tetragonal CoNiSi2 (space group P4mm) (keeping the PtNiSi2 lattice) was studied in rMS-RPBEl, where its DOS near E_F (about ±0.2 eV) equals 0.545 states/eV per atom, its mean magnitude of the group velocity on the Fermi surface equals 2.301 10⁵ m/s, its spin polarization ratio near the Fermi energy equals -59.86 % and its maximum local spin moment equals 0.859 Bohr magnetons.